Computed values

With r²SCAN+rVV10 on rev-vdW-DF2 geometries, we obtain for an ordered monolayer of the thiol C12H23F3S (R-SH → RS* + ½ H2, R = 12,12,12-trifluorododecyl) on bare (111)-oriented silver surface (Γ = 3.47 molecules nm⁻², 1/cell) (remark: not checked against measurements; without the metal adatoms that real thiolates bind) a reaction energy per molecule relative to the uncoated surface and gas-phase molecules (negative = favorable) of -1.89 eV.
With BEEF-vdW on rev-vdW-DF2 geometries, we obtain for an ordered monolayer of the carboxylic acid C7H5F9O2 (R-COOH → RCOO* + ½ H2, R = 1H,1H,2H,2H-perfluorohexyl) on bare (111)-oriented platinum surface (Γ = 3.75 molecules nm⁻², 1/cell) (remark: not checked against measurements) a reaction energy per molecule relative to the uncoated surface and gas-phase molecules (negative = favorable) of -0.37 eV and a bare-substrate work function of 5.91 eV.
With optB88-vdW on rev-vdW-DF2 geometries, we obtain for an ordered monolayer of the phosphonic acid C6H7O3P (R-PO(OH)2 → RPO3H* + ½ H2, R = phenyl) on bare Ta(110) (3.72 molecules per nm², 2 per cell) (remark: not checked against measurements; a ring has leant over, and binds through its carbons) a reaction energy per molecule relative to the uncoated surface and gas-phase molecules (negative = favorable) of -4.09 eV.
With rev-vdW-DF2, we obtain for an ordered monolayer of the alcohol C18H38O (R-OH → RO* + H*, R = octadecyl, H* on a surface anion) on bare GaN(10-10) surface (Γ = 4.06 molecules nm⁻², 2/cell) (remark: not checked against measurements) a reaction energy per molecule relative to the uncoated surface and gas-phase molecules (negative = favorable) of -3.90 eV and an energy change per unit area on reaction of the gas with the uncoated surface (negative if energy is released) of -15.8 eV/nm².